Simulation summary

monoclinic ordered In0.5Ga0.5P0.5Sb0.5 [Cm, #8], Pb_In (next to 1 P and 3 Sb), 1 out of 9 by MACE-MPA-0 (machine-learned potential) => substitution energy 0.8 eV